| crystal | space group | system | functional | remark | result |
|---|---|---|---|---|---|
| Ru(CH2CHCHCH) adsorbed on the Ru(10-15) surface | - | - | optB88-vdW//rev-vdW-DF2 | the same calculation in rev-vdW-DF2 missed its lab check | formation energy (reference species: Ru(s), CH4(g), H2(g)) 2.59 eV |
| Si | - | substitutional cadmium impurity (Cd_Si), charge 0, spin 1, about C3v symmetry, nucleus: Si with 3 Si at 2.33 Å and 1 Cd at 2.47 Å, 4.18 Å from the atom with the most spin | HSE06 | the ground state is unsure; rough, as it's sensitive to the k-mesh; the isotropic part lacks core polarization | smallest-magnitude principal value of the ²⁹Si hyperfine tensor 10.3 MHz; ²⁹Si hyperfine parameter A_2 (principal values ordered by magnitude) 10.3 MHz; ²⁹Si HF tensor principal value A_ii (largest in magnitude) 12.8 MHz |
| model Ru native oxide: disordered RuO2 overlayer on Ru(0001), 3.8 OH per nm² | - | (dimethylamino)trimethylsilane adsorbed, surface cell area 1.57 nm² | RPBE//r2SCAN+rVV10 | not checked against measurements; includes a change of the surface's moments; includes a rearrangement of the surface; its electronic state is in doubt; one patch of a glass that a learned potential made | molecular adsorption energy (negative if bound) 0.26 eV |
| CuAu-ordered GaAlAs2 | - | gadolinium incorporated on the gallium sublattice (Gd_Ga), ordered alloy, chemical potentials referenced to the elemental phases | r2SCAN with HSE06 band edges | the guest's 4f shell is frozen; not checked against measurements | midgap formation energy -0.49 eV; preferred defect charge q with the electron chemical potential at mid-gap 0.00 e |
| H_i in a-InGaZnO4 | - | 168-atom supercell, sample 3 | HSE06 (relaxed in HSE06) | a learned potential made the glass; the activation energy is too high, to judge by measurements | long-range migration barrier from the lowest-energy site, charge state +1 1.67 eV |
| reaction MoH2Cp2* → MoHCp2* + H* on Mo(110) precovered with 1.1 (Cp) per nm² | - | supercell area of 1.75 nm² | rev-vdW-DF2 | this method missed its lab check on clean surfaces' barriers; the barrier may be far too high, as the path may not begin at the reactant's lowest pose; only an estimate, as no saddle converged; the clean surface's value is doubtful | transition-state energy relative to that on the clean surface, both referenced to the gas phase 0.27 eV |
| surface reaction Al(CH3CH(CH3)O)(C2H5)(ads) → Al(C2H5)(ads) + CH3CH(CH3)O(ads) on the Al termination of Al3Ti(110) | - | - | rev-vdW-DF2 | this method puts whole depositions too far uphill | energy of reaction with all species adsorbed separately 0.39 eV |
| Al3Sc | Pm-3m, No. 221 | L12, pulled along [111], free to relax laterally and in shear | r2SCAN | - | shortest Al–Al bond length at peak stress among bonds present in the unstrained crystal 2.84 Å; d_max(Al–Al) at peak stress over the neighbour pairs of the undeformed lattice 3.27 Å; minimum Al–Sc distance at maximum stress among atoms that are neighbors in the unstrained crystal 2.84 Å; d_max(Al–Sc) at peak stress over pairs that are neighbors at zero strain 3.27 Å |
| TaCoB2 | Pnma, No. 62 | geometry optimized at the r²SCAN level, axis convention b < a < c | r2SCAN + SOC + Boltzmann transport with a constant mean free path | the same calculation in r2SCAN missed its lab check; a component's sign depends on the scattering that is assumed | low-field Hall coefficient R_0 for H ∥ a at T = 295 K 8.22 ×10⁻¹⁰ m³/C; ordinary low-field Hall coefficient R_H for B ∥ b at 295 K (negative for electrons) 3.91 ×10⁻¹⁰ m³/C; ordinary Hall resistivity per unit field ρ_H/B at 295 K for weak B along c (negative for electron-like conduction) -0.122 ×10⁻¹⁰ m³/C; directional mean of the ordinary Hall coefficient for ω_cτ ≪ 1 at 295 K (R_H < 0 for electrons) 4.00 ×10⁻¹⁰ m³/C |
| gaseous Ir(chd)⁺ | - | singlet, cation of: (1,3-cyclohexadiene)iridium | ωB97X-D3(BJ) | - | ZPVE 3.451 eV |
| the third transition state in the aqueous cleavage of the Zn-O bond of Zn(OH)(H2O)2-OIn(OH)2(H2O) (a cluster model of an oxide of In, Ga, Zn or Sn, such as IGZO or ITO) by HF2⁻ | - | 3 further explicit waters, etchant at 1 mol/L, a path on which the metal first binds the new group; at this point: Zn-O breaks | ωB97M-V/SMD//B3LYP-D4 | - | IAO atomic charge at the Zn centre 1.59 e; charge of the departing O atom in the intrinsic atomic orbital basis -0.94 e |
| Ti(N(CH3)2)2 adsorbed on Si/Ti-terminated Ti5Si3(0001) | - | - | rev-vdW-DF2 | this method missed its lab check; the program warned about an electronic state | formation energy referenced to solid Ti and gas-phase CH4, NH3 and H2 0.47 eV |